Computed values

Within HISS, an O vacancy near the interface of monoclinic ZrO2(001) on amorphous SiO2 (2.6 Å into the monoclinic ZrO2 from interface 2, at a site bonded to 4 Zr) (remark: one site in one model; the same calculation in HSE06 missed its lab check) is found to have an ε(+2/+1) − E_VBM (monoclinic ZrO2) of 4.38 eV and an ε(+1/0) − E_VBM (monoclinic ZrO2) of 4.59 eV.